Simulation summary

a free pair of neutral rubidium and zirconium atoms (lowest electronic state found, head-on collision, vs. center-of-mass energy) was studied in scalar-relativistic PBE0 (remark: not checked against measurements), where its apsis of the collision at 1000 eV equals 0.639 Å and its apsis of the collision at 3000 eV equals 0.4585 Å.
a free pair of neutral germanium and lead atoms (lowest electronic state found, head-on collision, vs. center-of-mass energy) was studied in scalar-relativistic CCSD(T) (remark: not checked against measurements), where its apsis of the collision at 300 eV equals 0.935 Å.
Within scalar-relativistic Hartree-Fock, a free pair of neutral silver and iridium atoms (lowest electronic state found, head-on collision, vs. center-of-mass energy) (remark: not checked against measurements; lacks spin-orbit coupling, which matters here) is found to have an apsis of the collision at 1 eV of 2.224 Å, an apsis of the collision at 3 eV of 2.051 Å, an apsis of the collision at 10 eV of 1.798 Å, an apsis of the collision at 30 eV of 1.522 Å and an apsis of the collision at 100 eV of 1.226 Å.
an isolated pair of neutral Mg and I atoms (lowest electronic state found, head-on collision, by centre-of-mass energy) was studied in scalar-relativistic Hartree-Fock (remark: not checked against measurements), where its apsis of the collision at 1000 eV equals 0.537 Å and its apsis of the collision at 3000 eV equals 0.3595 Å.
a free pair of neutral rubidium and niobium atoms (lowest electronic state found, head-on collision, vs. center-of-mass energy) was studied in scalar-relativistic LDA (remark: not checked against measurements), where its apsis of the collision at 1000 eV equals 0.641 Å and its apsis of the collision at 3000 eV equals 0.4606 Å.
an isolated pair of neutral C and In atoms (lowest electronic state found, head-on collision, by centre-of-mass energy) was studied in scalar-relativistic LDA (remark: not checked against measurements), where its apsis of the collision at 1000 eV equals 0.4207 Å and its apsis of the collision at 3000 eV equals 0.2691 Å.
a free pair of neutral fluorine and aluminum atoms (lowest electronic state found, head-on collision, vs. center-of-mass energy) was studied in scalar-relativistic ωB97M-V (remark: not checked against measurements), where its apsis of the collision at 1 eV equals 1.193 Å, its apsis of the collision at 3 eV equals 1.160 Å, its apsis of the collision at 10 eV equals 1.078 Å, its apsis of the collision at 30 eV equals 0.947 Å, its apsis of the collision at 100 eV equals 0.745 Å and its apsis of the collision at 300 eV equals 0.505 Å.
an isolated pair of neutral Si and Co atoms (lowest electronic state found, head-on collision, by centre-of-mass energy) was studied in scalar-relativistic r²SCAN (remark: not checked against measurements; r2SCAN's free Co atom has a configuration that isn't the lowest in CCSD(T)), where its apsis of the collision at 1 eV equals 1.558 Å, its apsis of the collision at 3 eV equals 1.483 Å, its apsis of the collision at 10 eV equals 1.315 Å, its apsis of the collision at 30 eV equals 1.108 Å and its apsis of the collision at 100 eV equals 0.876 Å.
a free pair of neutral oxygen and rhenium atoms (lowest electronic state found, head-on collision, vs. center-of-mass energy) was studied in scalar-relativistic ωB97M-V (remark: not checked against measurements), where its apsis of the collision at 300 eV equals 0.678 Å, its apsis of the collision at 1000 eV equals 0.4801 Å and its apsis of the collision at 3000 eV equals 0.3264 Å.
Within scalar-relativistic r²SCAN, a free pair of neutral vanadium and rubidium atoms (lowest electronic state found, head-on collision, vs. center-of-mass energy) (remark: not checked against measurements) is found to have an apsis of the collision at 1000 eV of 0.565 Å and an apsis of the collision at 3000 eV of 0.3898 Å.
Within scalar-relativistic ωB97M-V, a free pair of neutral phosphorus and silver atoms (lowest electronic state found, head-on collision, vs. center-of-mass energy) (remark: not checked against measurements) is found to have an apsis of the collision at 1000 eV of 0.546 Å and an apsis of the collision at 3000 eV of 0.3722 Å.
Within scalar-relativistic CCSD(T), a free pair of neutral phosphorus and thallium atoms (lowest electronic state found, head-on collision, vs. center-of-mass energy) (remark: not checked against measurements; lacks spin-orbit coupling, which matters here) is found to have an apsis of the collision at 1 eV of 1.949 Å, an apsis of the collision at 3 eV of 1.809 Å, an apsis of the collision at 10 eV of 1.595 Å, an apsis of the collision at 30 eV of 1.355 Å and an apsis of the collision at 100 eV of 1.076 Å.